clean Ge(111) 2×2 surface with Ge adatoms, reaction SiH3Cl(g) → SiH3* + Cl* (dissociative adsorption; SiH3 goes to the Ge rest atom and Cl to the Ge adatom) at an adatom and the nearest rest atom (bare Ge and bare Ge), 1.66 nm² cell by r2SCAN+rVV10 => length of the new Si-Ge bond in the product 2.38 Å, length of the new Cl-Ge bond in the product 2.20 Å